1. Mn substituting for Ni at the Σ3 (111)[1-10] symmetric tilt grain boundary in CsCl-type NiAl, 7.04 solute atoms per nm²: LDA + Landauer transport (remark: the same calculation in r2SCAN missed its lab check on pure metals' clean boundaries; what a magnetic solute adds depends strongly on the functional; may not be converged) spin-up specific resistance 1.69 fΩ m², spin-down resistance-area product 2.92 fΩ m²
2. amorphous HfO2 with 6.7 OH per 100 Å² of surface, reaction C5H7O2* + H2O → Hacac + OH* at a full inhibitor layer of acetylacetone (enol) (bound by Hacac + OH* → C5H7O2* + H2O; 3.3 per nm²), 1.19 nm² cell: rev-vdW-DF2//r2SCAN+rVV10 (remark: r2SCAN+rVV10 missed its lab check on layers' densities and losses; one patch of a glass that a learned potential made) overall energy change of reaction from isolated reactants to isolated products 0.57 eV
3. single Rh adatom at a B-type step on Rh(111) with Al in every other edge site: RPBE (remark: the adatom is metastable, as it's lower once it enters or rearranges the surface; the added element's arrangement is assumed) energy at the lower step edge relative to the terrace -0.834 eV
4. Ruddlesden-Popper phase Sr2TiO4, (001) film at -0.5% biaxial strain, space group I4/mmm, the ideal Ruddlesden-Popper cell's axes a ≤ b, single domain at 0 K and fixed strain: r2SCAN+rVV10 with PBEsol's Born charges and ε∞ (remark: this method missed its lab check) ΔD/(ε_0 ΔE) normal to the film between E = ±1 MV/cm 19.5, out-of-plane polarization change ΔP_⊥ under an applied field of 1 MV/cm 1.64 μC/cm2, volumetric energy storage density (ESD) at 1 MV/cm applied across the film thickness 0.82 J/cm³
5. gas-phase dissociative ionization e⁻ + tBuCHO → (CH3)2CCHO⁺ + CH3 + 2 e⁻, parent molecule: 2,2-dimethylpropanal: r2SCAN-D4//ωB97X-D3(BJ) thermochemical threshold E_th(0 K) 11.04 eV
6. gas-phase dissociative electron attachment e⁻ + SiH3(CH2Ph) → SiH2(CH2Ph)⁻ + H: B2GP-PLYP-D3(BJ)//ωB97X-D3(BJ) (remark: not checked against measurements) thermochemical threshold E_th(0 K) 2.46 eV
7. amorphous InGaZnO4 with a low mass density of 5.53 g cm⁻³, In atom (bonded to 5 O; 3.99 Å from the defect) at an O vacancy (charge 0; the missing O was bonded to 1 In, 1 Ga and 2 Zn; nearest metals In at 1.9 Å, Zn at 2.0 Å, Zn at 2.2 Å, Ga at 2.3 Å and Zn at 3.6 Å): r²SCAN (remark: such values missed their lab check, which had only other elements; a learned potential made the glass) ¹¹⁵In quadrupolar coupling constant C_Q 90 MHz, EFG asymmetry parameter η 0.34
8. hydroxylated MgO(111), with 13.1 bridging OH per nm², reaction O-Mg(C5H5)* + H2O → O-Mg(OH)* + CpH (co-reactant's ligand exchange; following O-H* + MgCp2 → O-Mg(C5H5)* + CpH; the grafted Mg is bonded to one O and two OH of the surface), 0.91 nm² cell: HSE06-D3(BJ)//r2SCAN+rVV10 (remark: not checked against measurements) reactant adsorption energy (negative if bound) -0.74 eV, reaction energy after desorption of the gaseous product, relative to the separated reactants 0.46 eV, reaction energy from separated reactants to adsorbed products, before desorption 0.05 eV, energy cost of desorbing the gaseous product from the surface 0.40 eV
9. interstitial O in a stack of orthorhombic Hf0.5Zr0.5O2 between W(001) electrodes with 6.0 more O per nm², in the electrode's outer plane at interface 2, 7.5×10¹³ per cm²: HSE06 (remark: one site in one model; includes a wider rearrangement of the stack; only its sign was checked against measurements) ΔΦ_e, positive for increasing effective work function -0.07 eV
10. gaseous LaBr2, name: lanthanum dibromide: ωB97M-V//ωB97X-D3(BJ) (remark: not checked against measurements) adiabatic ionization energy (AIE) 5.88 eV, electron affinity at the fixed neutral geometry 1.27 eV, electron affinity (adiabatic) 1.41 eV, negative-ion vertical detachment energy 1.45 eV
11. Ru substitution for Si at the (110) TB in MnP-type NiSi, one solute atom per 0.68 nm²: PBEsol (remark: not checked against measurements; a lower, rearranged form isn't counted; the fracture surfaces are metastable) solute-induced change in the work of separation per solute atom in the Rice-Wang model, solute staying where cleavage leaves it (negative = embrittling) -0.64 eV
12. Si (001) (2×1 phase, H-capped elsewhere), band of the Ge-Si stretch of SiH2 bonded to Cl and Ge (one mode per cell) at the reacting site after the step SiH2Cl2(g) → SiH2Cl* + Cl* (at neighbouring atoms of two dimers in one row (bare Ge and bare Ge)), 2.4 nm² cell: r2SCAN+rVV10 (remark: the product may have lower forms) average interatomic distance in the bonds that stretch 2.381 Å, longitudinal Cartesian force constant between the bonded atoms 8.4 eV/Å², weight of the assigned motion in the band 75 %